DFT results

NbWMo₃ (I4mm, #107), (1 1 0) surface plane, thickness t = 4.5 Å by r²SCAN => surface energy γ 2.95 J/m^2
K2TaNbO6 (Imm2) by GLLB-SC => electron effective mass 0.60 m0
HfTiGe2O8 (P2), neutral O vacancy (site 3 of 4), 24-atom cell by r²SCAN => calculated largest energy gap near the Fermi level 2.326 eV, calculated ε(lowest unoccupied) − ε(highest occupied) 2.326 eV
RbKSr2I6 (R3) by DD-RSH-CAM => calculated largest energy gap near the Fermi level 6.492 eV, calculated ε(lowest unoccupied) − ε(highest occupied) 6.492 eV
B2 CoAl (Pm-3m), Pb substituting for Co, 1 in 16 by PBEsol+SOC => electronic density of states near the Fermi level (within about 0.4 eV) 0.547 states/eV per atom, total spin magnetic moment of the cell 3.65 μ_B, maximum local spin moment 0.304 μ_B, largest magnitude of the atomic orbital moment μ_L 0.016 μ_B
KP (P2₁2₁2₁, #19), Te-for-P substitution (6-fold site), 1 in every 16 substituted by TM => total spin magnetic moment of the cell 1 μ_B, maximum local spin moment 0.212 μ_B
Li₂CaI₄ (C2/m, #12), (0 1 0) surface plane, thickness t = 11.4 Å by HSE => calculated VBM–CBM gap 4.35 eV
Sr₂NiH₅ (I4mm, #107), (1 0 0) surface plane, thickness t = 10.3 Å by r2SCAN+rVV10 => electronic density of states near the Fermi level (within about 0.2 eV) 0.371 states/eV per atom
La₂Ir₄CuGa₃ (P4̄m2, #115), neutral Cu self-interstitial, supercell size: 30 atoms, reference: pure elements by optB88-vdW (remark: doubtful: it includes the strain energy of another functional's geometry) => defect formation enthalpy ΔH_f 1.82 eV
YZrCo₂ (P4/mmm, #123), (1 1 0) surface plane, thickness t = 4.5 Å by HSE12s => total magnetic moment per atom 0.38 μB per atom
Cu₂GaAsSe₄ (I4̄2m, #121), (1 0 0) surface plane, thickness t = 14.2 Å by r²SCAN (remark: doubtful: the gap is so narrow that the bands may be crossed or inverted) => calculated VBM–CBM gap 0.04 eV
ordered GaTe₀.₅S₀.₅ (P3̄m1, #164), sheet, number of layers: 1 by DFT-LDA => directionally averaged hole effective mass (harmonic mean) 0.170 m0
Pd₆Ge₂As (P31m, #157), Pb-for-Ge substitution, 1 in every 12 substituted by r2SCAN+rVV10 (remark: doubtful: it includes the strain energy of another functional's geometry) => energy of substitution 0.85 eV
CaSc4Ga5 (P4/mmm), (101) surface, 9.9 Å film by PET-OMat-S (machine-learned potential) => surface energy γ 1.10 J/m^2
UCo₄B (P6/mmm, #191), Y-for-U substitution (18-fold site), 1 in every 6 substituted by GGA-PBEsol (remark: doubtful) => unit cell dimension a 4.807 Å, cell parameter along the c axis 6.847 Å, average of the 18 shortest interatomic distances from the doping site 2.821 Å, relative change in volume per atom 0.265 %
HfSnS₄ (P2₁/m, #11), sheet, number of layers: 1 by GGA-PBEsol => calculated VBM–CBM gap 1.29 eV
Co₂Pt₄Ni₃ (C2/m, #12), (0 0 1) surface plane, thickness t = 12.8 Å by r²SCAN => total magnetic moment per atom 0.91 μB per atom
TaCr₂S₆ (P3̄1m, #162) by HSE06+D3(BJ) => electronic density of states near the Fermi level (within about 0.4 eV) 0.251 states/eV per atom, spin polarization near the Fermi level 57.80 %, maximum local spin moment 2.955 μ_B
Pd₅Te (C2/m, #12), (0 1 0) surface plane, thickness t = 4.0 Å by HSEsol => work function 4.77 eV
La₂Ir₃CuAl₄ (C222, #21) by r²SCAN => electronic density of states near the Fermi level (within about 0.4 eV) 0.660 states/eV per atom
Rb₂CdPb (Cmcm, #63) by EV93 => directionally averaged hole effective mass (harmonic mean) 0.899 m0
Pd₂AgCuIn (R3m, #160) by r²SCAN => electronic density of states near the Fermi level (within about 0.4 eV) 0.457 states/eV per atom
ordered In₀.₄Al₀.₆P (Cm, #8) by r²SCAN => calculated largest energy gap near the Fermi level 1.861 eV, calculated ε(lowest unoccupied) − ε(highest occupied) 1.861 eV
Rb2NiH4, (100) film, about 9 Å thick (on the ordered crystal's own axes), with Cl for the outermost H by HSE => IP 6.09 eV